Cl⁻-mediated splitting of Ge(OH)3-OGe(OH)3 (GeO2 model cluster) at its Ge–O bond under aqueous conditions (3 further explicit waters, etchant at 1 mol/L, associative path) was studied in LC-ωPBE-D3(BJ)/SMD//B3LYP-D4 (remark: this method missed its lab check; the change with temperature is unreliable), where its common logarithm of the transition-state theory (TST) rate per bond per second in 1 molar etchant at 80 °C equals 0.4.
Within LC-ωPBE-D3(BJ)/SMD//B3LYP-D4, Si(CH3)(OH)2–OSi(OH)3 + F⁻(aq) (Si–O cleavage, low-k OSG cluster model) (3 further explicit waters, etchant at 1 mol/L, associative path) (remark: this method missed its lab check; the change with temperature is unreliable) is found to have a common logarithm of the transition-state theory (TST) rate per bond per second in 1 molar etchant at 80 °C of 0.5.
the aqueous cleavage of the Si-F bond of Si(OH)3-F by water (helped by F⁻) (3 further explicit waters, etchant at 1 mol/L, associative path) was studied in ωB97M-V/C-PCM//B3LYP-D4 (remark: this method missed its lab check; the change with temperature is unreliable), where its common logarithm of the transition-state theory (TST) rate per bond per second in 1 molar etchant at 80 °C equals 3.3.
Within r²SCAN-D4/SMD//B3LYP-D4, HF2⁻ attack on Zn(OH)(H2O)2–OZn(OH)(H2O)2 with Zn–O bond rupture in water (molecular model of indium, gallium, zinc or tin oxides such as IGZO or ITO) (3 further explicit waters, etchant at 1 mol/L, a path on which the metal first binds the new group) (remark: this method missed its lab check; the change with temperature is unreliable; the metal has fewer neighbors than in many solids, so may react far more easily than its film; the metal may hold too few waters; ωB97M-V's barriers on metals are below measured ones; forms with a further bridge, which can be much lower, were left out) is found to have a common logarithm of the transition-state theory (TST) rate per bond per second in 1 molar etchant at 80 °C of 6.2.
the aqueous cleavage of the Si-Ge bond of Si(OSiH3)(GeH3)2-GeH3 (a cluster model of SiGe under its native oxide) by F⁻ (3 further explicit waters, etchant at 1 mol/L, associative path) was studied in PBE0-D3(BJ)/SMD//B3LYP-D4 (remark: this method missed its lab check; the change with temperature is unreliable; ωB97M-V's barriers for Ge and SiGe are far above those from measured etch rates), where its common logarithm of the transition-state theory (TST) rate per bond per second in 1 molar etchant at 80 °C equals 0.3.
Within PBE0-D3(BJ)/SMD//B3LYP-D4, Si-Ge bond breaking by HF2⁻(aq) in SiGe modeled as a Si(GeH3)3-GeH3 cluster (3 further explicit waters, etchant at 1 mol/L, associative path) (remark: this method missed its lab check; the change with temperature is unreliable; ωB97M-V's barriers for Ge and SiGe are far above those from measured etch rates) is found to have a common logarithm of the transition-state theory (TST) rate per bond per second in 1 molar etchant at 80 °C of -5.3.
the aqueous cleavage of the In-O bond of In(OH)F(H2O)-OIn(OH)2(H2O) (a cluster model of In2O3) by HF (3 further explicit waters, etchant at 1 mol/L, a path on which the metal first binds the new group) was studied in r²SCAN-D4/SMD//B3LYP-D4 (remark: this method missed its lab check; the change with temperature is unreliable; the metal has fewer neighbors than in many solids, so may react far more easily than its film; the metal may hold too few waters; ωB97M-V's barriers on metals are below measured ones; forms with a further bridge, which can be much lower, were left out), where its common logarithm of the transition-state theory (TST) rate per bond per second in 1 molar etchant at 80 °C equals 6.7.
the aqueous cleavage of the In-P bond of In(OH)2(H2O)-PH2 (a cluster model of InP) by water (no further explicit waters, etchant at 1 mol/L, hydrolysis) was studied in LC-ωPBE-D3(BJ)/SMD//B3LYP-D4 (remark: this method missed its lab check; the change with temperature is unreliable; a lower path may exist; the metal has fewer neighbors than in many solids, so may react far more easily than its film; the metal may hold too few waters; ωB97M-V's barriers on metals are below measured ones), where its log10 of the per-bond transition state theory rate in s⁻¹ at 80 °C in pure H2O equals -7.5 and its log10 of the per-bond transition state theory rate in s⁻¹ at 160 °C in pure H2O equals -4.6.
Si-H bond cleavage in Si(GeH3)(SiH3)(OH)-H (a cluster model of SiGe) by F⁻ in aqueous solution (3 further explicit waters, etchant at 1 mol/L, associative path) was studied in PBE0-D3(BJ)/SMD//B3LYP-D4 (remark: this method missed its lab check; the change with temperature is unreliable), where its common logarithm of the transition-state theory (TST) rate per bond per second in 1 molar etchant at 80 °C equals -1.0.
Si-O bond breaking by HF2⁻(aq) in SiO2 modeled as a Si(OH)3-OSi(OH)3 cluster (1 further explicit water, etchant at 1 mol/L, associative path) was studied in ωB97M-V/C-PCM//B3LYP-D4 (remark: this method missed its lab check; the change with temperature is unreliable; with so few waters the separated reactants lie too high, so the etchant seems too reactive), where its common logarithm of the transition-state theory (TST) rate per bond per second in 1 molar etchant at 80 °C equals 7.1.
the acid-assisted hydrolytic rupture of the Si–F bond in SiH(SiH3)2–F (a cluster mimicking halogen-etched silicon) by the H3O⁺ ion in aqueous media (3 further explicit waters, etchant at 1 mol/L, associative path) was studied in r²SCAN-D4/SMD//B3LYP-D4 (remark: this method missed its lab check; the change with temperature is unreliable; probably too high, as the hydronium must stay beside the bond), where its common logarithm of the transition-state theory (TST) rate per bond per second in 1 molar etchant at 80 °C equals -1.3 and its common logarithm of the transition-state theory (TST) rate per bond per second in 1 molar etchant at 160 °C equals -0.6.
the aqueous cleavage of the Sn-O bond of Sn(OH)3-OIn(OH)2(H2O) (a cluster model of an oxide of In, Ga, Zn or Sn, such as IGZO or ITO) by oxalic acid (3 further explicit waters, etchant at 1 mol/L, a path on which the metal first binds the new group) was studied in PBE0-D3(BJ)/SMD//B3LYP-D4 (remark: this method missed its lab check; the change with temperature is unreliable; the metal has fewer neighbors than in many solids, so may react far more easily than its film; the metal may hold too few waters; ωB97M-V's barriers on metals are below measured ones; forms with a further bridge, which can be much lower, were left out), where its common logarithm of the transition-state theory (TST) rate per bond per second in 1 molar etchant at 80 °C equals 3.6.